As measured, FeSi2 (Cmce) has a density of 4.94 g/cm³ (β, X-ray). FeSi2 (Cmce) was studied in DFT (r2SCAN), where its density ρ equals 5.08 g cm⁻³, its decomposition energy (negative if stable) equals -100 meV atom⁻¹ and its crystal binding energy relative to isolated atoms equals 4.95 eV atom⁻¹.
Within DD-RSH-CAM with spin-orbit coupling, Mg5SeS4 (R-3m) is found to have a calculated electronic band gap of 3.37 eV.